First-principles data

- diamond cubic Si (Fd-3m), interstitial C next to interstitial F, charge 0, Cs symmetry, local vibrational mode: the highest of 3: PBEsol at r2SCAN's lattice ω_harm (64-site cell, 1 k-point) 892 cm-1
- α-cristobalite SiO2(101) with 4.9 single silanols per nm², band of the O-H stretch of OH bonded to Hf and Si (one mode per cell) at the reacting site after the step O-HfCl3* + H2O → O-HfCl2(OH)* + HCl (earlier: HfCl4 binds at O-H and loses Cl as HCl), 1.6 nm² cell: DFT-PBEsol (remark: such values missed their lab check in r2SCAN+rVV10; the product may have lower forms) harmonic vibrational wavenumber ν̃ 3578 cm-1